DFT results

## 4H-SiC, complex formed by a C-site vacancy and a Cl-for-C substitution, at two h-type C lattice sites, spin moment 1 μB in the 0 charge state and 0 μB in the -1 charge state
HISS + one-dimensional multiphonon theory with HSE06 coupling results
remark: such values missed their lab check badly, and real capture can be far faster
direct multiphonon electron capture cross-section at room temperature, charge state 0: 1.5e-14 cm²